According to DFT-HSE06, triclinic ordered Cs2ZnSn0.5Ge0.5Te4 (P-1, #2) has a computed smallest direct gap of 1.23 eV and a computed band-gap energy (incl. SOC) of 1.09 eV.
At the DFT-r2SCAN level, rhombohedral La2CaSi2S2 (R-3m, #166) (spin-orbit: if heavy) shows a ρ_ph(300 K) along the most conductive axis of 22.96 μΩ-cm, a ratio of the largest to the smallest principal resistivity of 555.81, a r2SCAN Ziman electron-phonon resistivity at 77 K, SOC-corrected where applicable of 3.98 μΩ-cm, a (1/ρ)(dρ/dT) of the phonon-limited resistivity at 300 K in r2SCAN with any SOC correction of 0.400 % per K, a r2SCAN Drude scattering time τ of electrons at 300 K, including any SOC correction of 10.6 fs and a plasma energy ħω_p calculated with r2SCAN, including any SOC shift of 3.66 eV.
According to r2SCAN+rVV10, the rhombohedral Sb3AsO6(10-14) surface (R-3m, #166) has a surface energy of 0.3 J/m².
At the DFT-r2SCAN level, rhombohedral Bi5Ir6S2 (R-3m, #166) shows a volume per atom of 22 Å³/atom.
According to DFT-r2SCAN, the trigonal Bi2SrO6(10-11) surface (P-31m, #162) has a surface energy of 0.8 J/m².
According to r2SCAN+rVV10, monoclinic ordered CdSb0.5As0.5 (P21/c, #14) has a formation energy from the elements of -0.1 eV per atom.
At the DFT-r2SCAN level, orthorhombic BeSi2B2 (Pnma, #62) shows a shear elastic modulus of 145 GPa and a modulus of elasticity in tension of 329 GPa.
According to DFT-r2SCAN, the orthorhombic Ga24Zn7O4N26(010) surface (Imm2, #44) has a surface energy of 0.4 J/m².
According to r2SCAN+rVV10, orthorhombic SiS2 (silicon disulfide) (Pna21, #33) has a formation energy from the elements of -0.7 eV per atom. When SiS2 (Ibam) is measured, the formation enthalpy is -250.6 kJ/mol (298 K).
At the phonons alone in PBEsol, at 300 K level, cubic Be4CuMg (F-43m, #216) shows an electron mean free path λ (300 K) of 11.6 nm.
At the DFT-r2SCAN level, monoclinic Zr7Al2ZnN11 (Cm, #8) shows a N(E_F) of 0.14 per eV per atom.
At the DFT-r2SCAN level, rhombohedral BeBON (R3m, #160) shows a volume per atom of 6 Å³/atom.
At the r2SCAN+rVV10 level, the (10-17) surface of SrCdSeS (R3m) shows a surface energy of 0.6 J/m².
According to DFT-r2SCAN, orthorhombic NiSmB4 (Cmmm, #65) has a formation energy from the elements of -0.5 eV per atom.
According to Boltzmann equation in the hybrid HSE06, rhombohedral Al4HfC4 (R-3m, #166) (temperature: 300) has a mean phonon thermal conductivity at 300 K from Boltzmann transport with the HSE06 hybrid functional of 21.04 W m-1 K-1, a lattice thermal conductivity along the least conductive direction at 300 K (BTE, HSE06) of 9.74 W m-1 K-1, a κ_L anisotropy (max/min) at 300 K from the HSE06 phonon BTE of 2.74, a mean frequency-normalised phonon linewidth at 300 K from HSE06 Boltzmann transport of 1.01 % and a coherence fraction κ_C/κ_L at 300 K (HSE06, BTE) of 1.42 %.
At the DFT-HSE06 level, monoclinic ordered SiTe0.5S0.5 (Cc, #9) shows a computed energy gap of 1.1 eV.
According to r2SCAN+U, monoclinic VCrRbO3F3 (Cc, #9) has a magnetization M of 0.0 Bohr magnetons per atom.
At the Boltzmann equation in r2SCAN level, rhombohedral Cr3Ga2O12 (R-3, #148) (temperature: 300) shows an average κ_L (r2SCAN, 300 K) of 1.12 W m-1 K-1, a lowest principal lattice thermal conductivity at 300 K from the phonon Boltzmann equation with r2SCAN force constants of 1.06 W m-1 K-1, a ratio of κ_L in the most conductive direction to that in the least conductive at 300 K (Boltzmann transport, r²SCAN) of 1.08, a r2SCAN BTE mode-averaged phonon linewidth normalized by frequency at 300 K of 7.28 % and a proportion of κ_L due to wave-like phonon tunnelling at 300 K (Boltzmann equation, r2SCAN) of 62.23 %.
According to DFT-r2SCAN, rhombohedral PbBa2SbO6 (R-3, #148) has a minimum principal-axis plasma energy ħω_p,min of 2.83 eV, an ω_p,mid/ω_p,max (principal values) of 1, a flat-surface solar absorptance of 73 %, a daylight transmittance at a film thickness of 200 nm of 30 %, a plasmonic quality factor −ε_1/ε_2 at 555 nm of 0.00 and a reflectance at 555 nm of 13 %.
At the r2SCAN+rVV10 level, the orthorhombic VAlS4(010) surface (I222, #23) shows a surface energy of 0.1 J/m².
At the DD-RSH-CAM with spin-orbit coupling level, trigonal Sc2O2Se (P-3m1, #164) shows a computed energy gap of 2.4 eV.
At the DFT-r2SCAN level, BaY2Au2ZnSb4 (I-42d) shows a formation energy from the elements of -0.8 eV per atom.
At the DFT-r2SCAN level, KTe2 (C2/c) (remark: only rough, in a semimetal) shows an ω_p,mid/ω_p,max (principal values) of 0.91.
According to DFT-r2SCAN, monoclinic ordered CdSbAs0.25P0.75 (C2, #5) has a computed energy gap of 0.7 eV.
According to r2SCAN with the gap of HSE06, with independent particles, tetragonal PdSi3P4 (I-42m, #121) has a film extinction coefficient at 365 nm of 2.65 and a n_film(365 nm) of 3.84.
According to r2SCAN+U, orthorhombic FeCsF6 (Cmmm, #65) has a volumetric mass density of 3.72 g/cc and a ΔE vs. competing phases of 7 meV atom⁻¹.
At the DFT-r2SCAN level, hexagonal K2NiF6 (potassium hexafluoronickelate(IV)) (P63mc, #186) (temperature: 300) shows a κ_L along c at 300 K (r2SCAN-BTE) of 0.80 W m-1 K-1.
According to DFT-r2SCAN, cubic RaPo (Fm-3m, #225) has a shear elastic modulus of 15 GPa and a modulus of elasticity in tension of 37 GPa.
At the r2SCAN+rVV10 level, tetragonal Os4TbB4 (P42/n, #86) shows a ħω_p (max) of 2.10 eV and an ω_p,max/ω_p,mid of 1.0.
At the DFT-HSE06 level, LaCu2O4 (C2/c) shows a Λ at κ_cum/κ_L = 0.5 (HSE06 phonon BTE, 300 K) of 72.0 nm, a τ_4ph⁻¹/τ_tot⁻¹ for heat-carrying phonons at T = 300 K (HSE06, Boltzmann equation) of 2.6 % and a HSE06 gain in phonon thermal conductivity at 300 K on removing isotope scattering of 0.5 %.
According to DFT-r2SCAN, orthorhombic Ti6CsGe6Te6 (Fmmm, #69) has a B_0 of 33 GPa.
According to Boltzmann equation in PET-MAD, on a structure that the potential relaxed and DFT didn't, trigonal In3La6NaTe14 (P3, #143) (temperature: 300) has a mean LTC at 300 K (phonon Boltzmann equation, machine-learned force field) of 0.52 W m-1 K-1, a lattice thermal conductivity along the most conductive direction at 300 K from the Boltzmann transport equation with a machine-learned potential of 0.57 W m-1 K-1, a smallest principal value of the MLIP-based BTE lattice thermal conductivity tensor at 300 K of 0.50 W m-1 K-1, a ratio of largest to smallest principal lattice thermal conductivity at 300 K from the phonon Boltzmann equation with a machine-learnt potential of 1.15, an orientation-averaged phonon thermal conductivity at 300 K excluding phonon-isotope scattering (BTE with MLIP force constants) of 0.53 W m-1 K-1 and an average phonon linewidth-to-frequency ratio at 300 K from the Boltzmann transport equation with a machine-learned interatomic potential of 2.57 %.